At the r²SCAN level, CoRuF8 (P-1) shows a volume of 13 A^3/atom.